Calculated properties

monoclinic AlCu₃O₆SnZn in #5 by DFT-r2SCAN → V/N 11.5 Å³/atom
trigonal Ga₂O₉V₄ in #165 by DFT-r2SCAN → V/N 9.9 Å³/atom
cubic Al₃B₃BaO₁₀ in #198 by DFT-r2SCAN → incompressibility 17 GPa
Zr4MoC5 in R-3m by DFT-r2SCAN → V/N 12.4 Å³/atom
orthorhombic ClGaO in #29 by optB86b-vdW → V/N 20.0 Å³/atom
hexagonal Ac₄O₁₂Ti₃ in #173 by DFT-r2SCAN → V/N 13.2 Å³/atom
Fe5GaGe2 in I4/mmm by DFT-r2SCAN → magnetic moment 1.68 μ_B/atom
trigonal MgN₄Ta₂Ti(101̄1) surface in #164 by DFT-r2SCAN → specific surface energy 2.51 J/m²
orthorhombic CoMn₂Sn(103) surface in #44 by DFT-r2SCAN → specific surface energy 1.12 J/m²
monoclinic GeO₃₂Sr₂₃Zr₄ in #8 by PBE0 → calculated bandgap 4.54 eV
CuAlTe2 in I-42d, Ni on Cu's site by the study of a defect (r²SCAN+rVV10, along one configuration coordinate) → room-temperature linewidth of the acceptor emission band 0.23 eV, Huang–Rhys parameter S of the defect center 9.0
orthorhombic BCuLi₂S₅Sn(510) surface in #20 by DFT-r2SCAN → specific surface energy 0.42 J/m²
trigonal BiITe₃V₂ in #156 by r²SCAN+D4 → barrier height for layer gliding 1.12 meV/Å²
Mn4GeP in Pnma, (013) surface by DFT-r2SCAN → specific surface energy 1.37 J/m²
orthorhombic C₁₃Ta₁₅(001) surface in #71 by DFT-PBEsol → specific surface energy 1.72 J/m²
tetragonal CoSi₂TcTh in #119 by DFT-r2SCAN → shear modulus μ 86 GPa, Young's modulus 219 GPa